Q: What does PBEsol give for PuSi (F$\bar{4}$3m, #216) (remark: not the ground state)?
A: The formation energy is 0.72 eV per atom.

Task: estimate the PBEsol result for IrLiF$_{6}$ (R$\bar{3}$m, #166).
Answer: formation energy -1.74 eV per atom

Q: What does r2SCAN give for Au$_{3}$AlO$_{6}$ (P$\bar{1}$, #2)?
A: The formation energy is -0.98 eV per atom.

Q: What does PBEsol give for wurtzite CdS?
A: The formation energy is -0.64 eV per atom.
Experimentally, it has a formation enthalpy of -144 kJ/mol, or -0.746 eV/atom (298 K).

Task: estimate the PBEsol result for Ga2Al2NAs3 (P-4m2).
Answer: formation energy -0.24 eV per atom

Task: estimate the MACE-MPA-0 (machine-learned potential) result for Mg2AgAuO4 (Cmmm).
Answer: formation energy -1.45 eV per atom

Q: What does LDA give for pyrite-type PbO$_{2}$?
A: The formation energy is -1.18 eV per atom.
When PbO2 (P42/mnm) is measured, the formation enthalpy is -66.3 kcal/mol (298 K).

Task: estimate the PET-OMat-S (machine-learned potential) result for GaPd$_{2}$Mg (Fm$\bar{3}$m, #225).
Answer: formation energy -0.70 eV per atom